{"compound": "CaNi3O6", "space_group": "R-3", "method": "r2SCAN+U", "max. atomic moment [Bohr magnetons]": 1.67, "saturation magnetic polarisation Js [T]": 0.00, "E(lowest non-FM order) − E(FM) [meV per magnetic atom]": -4}
{"compound": "ordered CdGe0.5Si0.5P2", "space_group": "I-4", "system": "point defect Pb_Cd", "method": "the study of a defect in DD-RSH-CAM (with r2SCAN's lattice and size correction)", "EC − ED (DD-RSH-CAM) [eV]": 1.08, "depth of the deepest CTL from the closest band edge (DD-RSH-CAM functional) [eV]": 1.04}
{"compound": "IrOsSbTeSeS", "space_group": "P21", "method": "r2SCAN+rVV10", "formation energy from the elements [eV atom⁻¹]": -0.36}
{"compound": "NiPd4", "space_group": "I4/m", "system": "(101) surface", "method": "DFT-r2SCAN", "surface formation energy [J/m2]": 1.83}
{"compound": "CaGaAlSiN4", "space_group": "P31", "method": "DD-r2SCANH with spin-orbit coupling", "calculated band gap [eV]": 4.94}
{"compound": "TaReO6", "space_group": "P21", "method": "BEEF-vdW", "average volume per atom [Å³/atom]": 14.3}
{"compound": "Rb7LiHf22Te48", "space_group": "P1", "system": "interstitial Cu", "method": "r2SCAN+rVV10", "remark": "may include the filling of a band", "E_bind (single Cu interstitial) [eV]": 0.04}
{"compound": "SrFe2OS2", "space_group": "Pmmn", "method": "DFT-HSE06", "calculated direct band gap [eV]": 2.48}